Formula & Space group & System & Functional & Result \\
\hline
Hf2MoCN2 & Imm2 & - & PET-OMat-S (machine-learned potential) & lowest optical phonon frequency at Γ (imaginary shown as negative) 111.9 1/cm \\
Li4Co3OF8 & Cm & -2% biaxial strain in the (100) plane & WC & magnetic moment per atom 0.6 μ_B/atom \\